First-principles data

[r2SCAN+rVV10] LaWBO₆ in P2₁, monoclinic: shear modulus = 41 GPa, Young's modulus = 110 GPa
[r2SCAN+U] BaYFeO₄ in Pnma, orthorhombic: shear modulus = 72 GPa, Young's modulus = 183 GPa
[DFT-r2SCAN] Ca2PCl in R-3m: shear modulus = 24.1 GPa, Young's modulus = 60.1 GPa
[r2SCAN+rVV10] Ga₂Se₂S in Imm2, orthorhombic: shear modulus = 24 GPa, Young's modulus = 60 GPa